Simulation summary

Compound	Symmetry	System	Method	B-H distance (in the most stable configuration found) [Å]
Mo	Im-3m, cubic	interstitial B paired with interstitial H, supercell size: 108 sites	DFT-r2SCAN	3.60